Y12Pd6Bi (Im-3) by DFT-r2SCAN => real part of the relative permittivity at 633 nm 0.80, imaginary part of the relative permittivity at 633 nm 16